DFT results

When the 8-cation-layer α-Al2O3(10-10) slab (corundum, R-3c) in vacuum (indexed on a 4.8 × 4.8 × 13.0 Å cell, 2×1 cell, bare, doped with 2 Mg for Al and 1 O vacancy per 123 Å² cell, dopants in the second cation layer) is calculated with r2SCAN on r2SCAN+rVV10 geometries (remark: not checked against measurements; includes a move of the O vacancy to the surface), the solution energy (taking up rock-salt MgO and giving off corundum) is 0.257 eV per Mg and the change on doping in the vacuum-level step (face near the dopants minus far face) is 0.10 eV.
We ran PBEsol on r2SCAN+rVV10 geometries on a free-standing (101) film of 6 cation layers cut from tetragonal (P42/nmc) HfO2 (indexed on a 3.6 × 3.6 × 5.2 Å cell, bare, doped with 1 Mg for Hf and 1 O vacancy per 45 Å² cell, dopants in the second cation layer) (remark: not checked against measurements; the doped film is only metastable) and found that its solution energy (taking up rock-salt MgO and giving off monoclinic HfO2) is 0.354 eV per Mg and its change on doping in the vacuum-level step (face near the dopants minus far face) is -0.62 eV.